DFT results

crystal  symmetry  functional  energy separation between the two highest valence bands [eV]
PdZr₂S₄  Cm, #8  r2SCAN  0.05
K₃AsBr₆  P2₁/c, #14  r²SCAN+rVV10  0.00
CaAl₄S₇  Pmn2₁, #31  r2SCAN  0.00
BaYCl₅  C2/c, #15  r²SCAN+rVV10  0.00
C₁₀H₁₄Cl₂N₄OZn  P-1, #2  r²SCAN+rVV10  0.00
K₂ZrW₃O₁₂  R-3m, #166  r2SCAN  0.00
C₈H₁₄N₂O₉Sr  C2/c, #15  r²SCAN+rVV10  0.03
ZnBeTe₂  Pna2₁, #33  r²SCAN+rVV10  0.00